Computed values

Cd1 N2 Si1 in I-42d, No. 122, biaxially strained by -2.25% in the (001) plane
functional: LDA (VWN)
theoretical energy band gap: 1.81 eV

Br2 Cl2 Cs2 Zn1 in I4/mmm, No. 139
functional: WC
c33: 25.49 GPa
c44: 2.36 GPa
polycrystalline Poisson's ratio ν (Hill average): 0.319
speed of sound (longitudinal, polycrystalline): 2.517 km/s
transverse elastic wave velocity in the polycrystal: 1.299 km/s
Debye temperature from elastic constants: 135.7 K

Mo1 N6 Nb5 in P-6m2, No. 187
functional: BLYP
electronic DOS in a window of about ±0.4 eV centered on the Fermi energy: 0.296 states/eV per atom

HfZr3Br8 in R3m
functional: DD-PBE0
theoretical lowest direct band-gap energy E_dir: 1.166 eV